Ag [Fm3̄m, cubic], adsorbed Cl* on the (111) facet, stepped (557) surface, unreconstructed, close-packed {100}-faceted steps, 14.1 Å terraces, Cl adsorbed every 8.6 Å along the step, coordinated to 2 step-edge Ag by PBEsol (remark: converged only to about 0.04 eV) => WF shift vs. the pristine surface 0.50 eV
Ni [Fm3̄m, cubic], solute element Au at the (111)-oriented free surface, stepped (557) surface, unreconstructed, close-packed {100}-faceted steps, 12.0 Å terraces, atomic Au adsorbed at fcc terrace sites 7.3 Å apart parallel to the step by PBEsol (remark: converged only to about 0.04 eV) => WF shift vs. the pristine surface -0.21 eV
Cu [Fm3̄m, cubic], solute element Mo at the (111)-oriented free surface, unreconstructed stepped (332) surface, 11.7 Å wide terraces, close-packed B steps with triangular microfacets, one first-layer Cu at the step bottom replaced by Mo every 7.6 Å along the step by PBEsol (remark: converged only to about 0.04 eV) => WF shift vs. the pristine surface 0.15 eV
Ru [P63/mmc], solute In on the (0001) surface, unreconstructed, with the A step (close-packed, with a square microfacet), on the vicinal (01-19) surface with terraces 10.5 Å wide on average, between A and B steps in turn, one In per 8.1 Å of step, with In attached to the step as an adatom by PBEsol (remark: converged only to about 0.04 eV) => WF shift vs. the pristine surface -0.05 eV
Pd [Fm3̄m, cubic], solute element Cd at the (111)-oriented free surface, unreconstructed stepped (332) surface, 12.7 Å wide terraces, close-packed B steps with triangular microfacets, one first-layer Pd at the step bottom replaced by Cd every 8.2 Å along the step by PBEsol (remark: converged only to about 0.04 eV) => WF shift vs. the pristine surface 0.01 eV
Mo [Im3̄m, cubic], solute element Ru at the (110)-oriented free surface, substitutional Ru on a step-edge Mo site of unreconstructed vicinal (5 4 1̄), 11.5 Å wide terraces, one Ru every 8.1 Å along the [11̄1] step direction by PBEsol (remark: converged only to about 0.04 eV) => WF shift vs. the pristine surface 0.03 eV